formula & symmetry & case & method & remark & ΔE vs. FM start [meV per Mn atom] \\
\hline
Rb2MgMnF6 & Fm-3m & no spin & r²SCAN-L & doubtful: it includes the strain energy of another functional's geometry & 2861 \\
tetragonal Pd4MnSc5 & P4/mmm, No. 123 & no spin & PBEsol & doubtful & 71.88 \\
orthorhombic Al2Mn3B2 & Cmmm, No. 65 & spins alternating (001) planes & HSE06 & doubtful: it includes the strain energy of another functional's geometry & -279.4 \\
MnAl & Imma & no spin & optB86b-vdW & doubtful: it includes the strain energy of another functional's geometry & 115.7 \\
La3MnAlS7 & P63 & spins alternating (0001) planes & HSE06 & doubtful: it includes the strain energy of another functional's geometry & -73.66 \\
Na2MnTeO6 & R3 & no spin & LAK & doubtful: it includes the strain energy of another functional's geometry & 2817 \\
tetragonal Al3PdMn2 & P4/mmm, No. 123 & no spin & LDA & doubtful: it includes the strain energy of another functional's geometry & 49.57 \\
tetragonal SnGaMn & I4/mmm, No. 139 & spins alternating (001) planes & optB86b-vdW & doubtful: it includes the strain energy of another functional's geometry & 28.24 \\